Calculated properties

α-alumina [R3̄c], Si replacing Al (Si_Al), charge 0, spin 1/2, about C3 symmetry, nucleus: Si with 3 O at 1.73 Å, part of the defect and with the most spin | r2SCAN on HSE06 geometries (remark: this charge is never the stable one; the isotropic part lacks core polarization) | ²⁹Si Fermi contact term: -2577 MHz | ²⁹Si anisotropic HFCC A_aniso (A∥ = A_iso + 2A_aniso): -45.5 MHz
silicon-I, Ga substitutional adjacent to a Zn substitutional (Ga_Si–Zn_Si), charge 0, spin 1/2, about Cs symmetry, nucleus: Si with 4 Si at 2.36 to 2.37 Å, 3.82 Å from the atom with the most spin, mean of 2 alike | PBEsol on HSE06 geometries (remark: probably depends on the cell's size; the isotropic part lacks core polarization) | ²⁹Si Fermi contact term: -4.30 MHz | ²⁹Si anisotropic HFCC A_aniso (A∥ = A_iso + 2A_aniso): -2.24 MHz
zinc-blende Si₀.₅Ge₀.₅, interstitial Si (Siᵢ), an ordered alloy, charge -1, spin 1/2, about C1 symmetry, nucleus: Si with 4 Ge at 2.40 to 2.41 Å, 2.96 Å from the atom with the most spin, mean of 2 alike | r2SCAN on HSE06 geometries (remark: the state is in doubt; probably depends on the cell's size; the isotropic part lacks core polarization) | ²⁹Si Fermi contact term: -96.9 MHz | ²⁹Si anisotropic HFCC A_aniso (A∥ = A_iso + 2A_aniso): -2.33 MHz
4H-silicon carbide, W interstitial (Wᵢ), 4H polytype, charge +1, spin 1/2, about C3v symmetry, nucleus: Si with 4 C at 1.88 to 1.89 Å, 3.67 Å from the atom with the most spin, mean of 3 alike | DD-PBE0 on HSE06 geometries (remark: the isotropic part lacks core polarization) | ²⁹Si Fermi contact term: -14.2 MHz | ²⁹Si anisotropic HFCC A_aniso (A∥ = A_iso + 2A_aniso): -1.23 MHz
β-silicon nitride, O replacing N adjacent to a N-site vacancy (O_N–V_N), charge -1, spin 1/2, on the N site with 3 Si at a mean 1.73 Å and the N site with 3 Si at a mean 1.74 Å, about Cs symmetry, nucleus: Si with 2 N at 1.90 to 1.91 Å and 2 Si at 2.33 Å, with the most spin | DD-PBE0 on HSE06 geometries (remark: the isotropic part lacks core polarization) | ²⁹Si Fermi contact term: -251 MHz | ²⁹Si anisotropic HFCC A_aniso (A∥ = A_iso + 2A_aniso): -70.2 MHz
HfSiO₄ (hafnium silicate) [I4₁/amd], O-site vacancy (V_O), charge -1, spin 1/2, about Cs symmetry, nucleus: Si with 4 O at 1.59 to 1.64 Å, 3.16 Å from the atom with the most spin | PBEsol on HSE06 geometries (remark: this charge is never the stable one; the isotropic part lacks core polarization) | ²⁹Si Fermi contact term: -25.7 MHz | ²⁹Si anisotropic HFCC A_aniso (A∥ = A_iso + 2A_aniso): -1.88 MHz
Si2N2O [Cmc21], B on Si's site next to a vacancy of N, charge -1, spin 1/2, about C1 symmetry, nucleus: Si with 1 O at 1.62 Å and 3 N at 1.73 to 1.74 Å, 2.91 Å from the atom with the most spin | r2SCAN on HSE06 geometries (remark: this charge is never the stable one; the isotropic part lacks core polarization) | ²⁹Si Fermi contact term: -38.8 MHz | ²⁹Si anisotropic HFCC A_aniso (A∥ = A_iso + 2A_aniso): -1.92 MHz
low quartz (silica), C replacing Si (C_Si), charge +1, spin 1/2, about C1 symmetry, nucleus: Si with 4 O at 1.61 to 1.62 Å, 4.18 Å from the atom with the most spin | DD-PBE0 on HSE06 geometries (remark: the isotropic part lacks core polarization) | ²⁹Si Fermi contact term: 1.07 MHz | ²⁹Si anisotropic HFCC A_aniso (A∥ = A_iso + 2A_aniso): -0.17 MHz